Q: What does r2SCAN give for ZrMoSi2 in P21/m, monoclinic?
A: The ⟨d_NN⟩ (Mo site, 7-fold coordination) is 2.617 Å.